SiOCH, modeled as methylated amorphous SiO$_{2}$ with 2.8 Si-CH$_{3}$ and 1.4 OH per nm², reaction OH* + HCOOH → O2CH* + H2O, supercell area of 1.45 nm²; optB88-vdW//r2SCAN+rVV10 (remark: r2SCAN+rVV10 missed its lab check on barriers; one patch of a glass that a learned potential made; the saddle covers only part of the step; the slab may have a lower form); E$_{TS}$ − E$_{IS}$, with the adsorbed state as initial state (IS): 1.03 eV; apparent barrier (transition state vs. separated reactants): 0.18 eV
otherwise clean Si(001)-2×1, strained by −3.0% in its plane, reaction Cl* + H* → HCl(g) (recombinative desorption) at the two atoms of one dimer (Si-Cl and Si-H), 2.22 nm² cell; HSE06-D3(BJ)//r2SCAN+rVV10 (remark: r2SCAN+rVV10 missed its lab check on barriers; no saddle was found); reaction barrier: 2.79 eV
β-Si3N4(0001) with 6.0 NH2 and 6.0 NH per nm², reaction N-H* + Si2H6 → N-SiH3* + SiH4 (first ligand exchange), 1.50 nm² cell; HSE06-D3(BJ)//r2SCAN+rVV10 (remark: r2SCAN+rVV10 missed its lab check on barriers); surface reaction barrier from the adsorbed reactant, E$_{act}$: 1.22 eV; apparent activation energy (TS relative to the separated reactants): 0.78 eV; reverse activation energy from the adsorbed products: 1.76 eV; ΔE‡_overall, largest rise from any state to a subsequent one, desorption step included: 1.22 eV
pristine (100) surface of TiN, reaction Mo(PhEt)2 → Mo(PhEt)* + PhEt* (Mo(PhEt)2 = bis(ethylbenzene)molybdenum) at a full inhibitor layer of acetylacetone (enol) (bound by Hacac → C5H7O2* + ½ H2; 3.4 per nm²), less one molecule per cell,, supercell area of 1.78 nm²; r2SCAN+rVV10 (remark: not checked against measurements; from a constrained structure, not a true saddle; its electronic state is in doubt); E$_{TS}$ − E$_{IS}$, with the adsorbed state as initial state (IS): 5.43 eV
H-terminated Si(001)-(2×1) except at the reaction site, reaction Br* + H* → HBr(g) (recombinative desorption) at neighbouring atoms of two dimers in one row (Ge-Br and Ge-H), surface supercell of 2.36 nm²; HSE06-D3(BJ)//r2SCAN+rVV10 (remark: r2SCAN+rVV10 missed its lab check on barriers; no saddle was found); reaction barrier: 2.65 eV
Cl-terminated Ge(001)-(2×1) except at the reaction site, reaction Si2H6(g) → SiH3* + SiH3* (dissociative adsorption) at the two atoms of one dimer (bare Ge and bare Ge), surface supercell of 2.56 nm²; RPBE//r2SCAN+rVV10 (remark: r2SCAN+rVV10 missed its lab check on barriers; the saddle may be that of another motion); surface reaction barrier from the adsorbed reactant, E$_{act}$: 0.51 eV; apparent activation energy (TS relative to the separated reactants): 0.60 eV; barrier for the reverse reaction: 1.58 eV; overall energy barrier (largest rise from any state to a later one): 0.60 eV
fully OH-covered 4H-SiC(0001) with one OH on each top Si site, reaction OH* + BuSH → SBu* + H2O (BuSH = butanethiol), supercell area of 0.98 nm²; HSE06-D3(BJ)//r2SCAN+rVV10 (remark: r2SCAN+rVV10 missed its lab check on barriers; a higher saddle may lie on the way; on the hexagonally stacked one of this polytype's two terraces); E$_{TS}$ − E$_{IS}$, with the adsorbed state as initial state (IS): 3.09 eV; apparent barrier (transition state vs. separated reactants): 2.55 eV
otherwise clean Si(001)-2×1, with one As atom just under the site, reaction H* + H* → H2(g) (recombinative desorption) at neighbouring atoms of two dimers in one row (Si-H and Si-H), 2.36 nm² cell; HSE06-D3(BJ)//r2SCAN+rVV10 (remark: r2SCAN+rVV10 missed its lab check on barriers; a bare dimer is flat rather than buckled in some state; its electronic state is in doubt; the path was followed in a higher electronic state); reaction barrier: 2.38 eV; reverse activation energy from the adsorbed products: 0.14 eV